Simulation summary

interstitial H in a-InGaZnO₄ cooled at a rate of 3 K ps⁻¹ (model 8 (168 atoms/cell), Fermi level at EC, reservoir ½H₂) was studied in HISS (remark: a learned potential made the glass; the activation energy is too high, to judge by measurements), where its combined formation (lowest) and long-range migration energy, E_f + Eb, in the +1 charge state equals 0.66 eV.